formula & symmetry & method & remark & highest zone-center phonon frequency [cm-1] \\
\hline
TiW$_{2}$SiC$_{4}$ & P3m1, trigonal & r2SCAN meta-GGA & without LO-TO splitting & 731 \\